First-principles data

At the DFT-r2SCAN level, Zr substituting for Ta (next to 7 Mo and 7 Ta) in Ta3Mo2 (R-3m) (1 in 21) shows a substitution energy of 0.7 eV. At the DFT-PBEsol level, a K-on-Ba substitution (site 1 of 2) in Ir2ScBa3O9 (#164) (on 1 of 6 sublattice sites) shows a substitution energy of 3.3 eV. At the DFT-HSE06 level, an As-on-Se substitution in Al2MgSe4 (#121) (on 1 of 20 sublattice sites) shows a substitution energy of 2.0 eV. According to r2SCAN+SOC, an Ag-on-Au substitution in Au3La3Sb4 (#220) (on 1 of 12 sublattice sites) (remark: doubtful: it includes the strain energy of another functional's geometry) has a substitution energy of 0.6 eV. According to DFT-r2SCAN, Mn substituting for Ni in Ti4NiC2 (Cmcm) (1 in 6) has a substitution energy of 1.4 eV. According to DFT-PBEsol, a Ga-on-Si substitution (next to 6 Pd and 3 Zr) in PdZrSi (#157) (on 1 of 9 sublattice sites) has a substitution energy of 0.6 eV. At the r2SCAN+D3(BJ) level, a Li-on-Hg substitution (site 2 of 2) in HgCdTe2 (#156) (on 1 of 8 sublattice sites) shows a substitution energy of -1.0 eV. At the optPBE-vdW level, Fe on a lattice site in Nb (niobium) (on 1 of 32 sublattice sites) shows a substitution energy of 0.0 eV.